Simulation summary

According to PBEsol, Rb2CaMgSb2 (P-4m2) (fixed Rb2CaMgBi2 cell) has an electron effective mass m* of 0.15 mₑ.

At the r2SCAN level, CdBe2S2Se (R3m) shows an electron effective mass m* of 0.28 mₑ.